{"formula": "H-covered silicon (001) surface with 2×1 periodicity, apart from the reaction site, containing one subsurface Sn atom just under the reaction site", "case": "reaction Cl* + H* → HCl(g) (recombinative desorption) at neighbouring atoms of two dimers in one row (Si-Cl and Si-H), 2.36 nm² cell", "xc": "r2SCAN+rVV10", "zero-point correction to the activation barrier [eV]": -0.09, "zero-point correction to the reaction energy (to the separated products) [eV]": -0.08}
{"formula": "a-Al2O3 surface, F surface density 7.2 nm⁻²", "case": "ligand transfer F* + SiCl2(CH3)2 → Cl* + SiFCl(CH3)2, which hands Cl to a top Al atom (originally bonded to 2 O and 2 F), 1.11 nm² cell", "xc": "r2SCAN+rVV10", "remark": "one patch of a glass that a learned potential made; the surface is metastable, as it has a lower form", "zero-point correction to the activation barrier (from the adsorbed state) [eV]": 0.00, "zero-point correction to the transition-state energy (relative to the separated reactants) [eV]": 0.03, "zero-point correction to the adsorption energy before reaction [eV]": 0.03, "zero-point correction to the reaction energy (from the separated reactants to the separated products) [eV]": 0.00}
{"formula": "Ir(111) with 3.9 Cl/nm² on the terrace", "case": "etch step *IrCl2 + *Cl → IrCl3(g) (the Ir is an adatom, and takes Cl from the terrace), 1.02 nm² cell", "xc": "r2SCAN+rVV10", "zero-point correction to the activation barrier [eV]": 0.00}
{"formula": "a-InGaZnO4 surface, OH coverage 6.9 nm⁻²", "case": "reaction O-H* + O-Sn(NMe2)3* → (O)2Sn(NMe2)2* + HNMe2 (later ligand exchange; following O-H* + Sn(NMe2)4 → O-Sn(NMe2)3* + HNMe2; the grafted Sn is bonded to two O of the surface), 1.16 nm² cell", "xc": "r2SCAN+rVV10", "remark": "one patch of a glass that a learned potential made", "zero-point correction to the activation barrier [eV]": -0.04}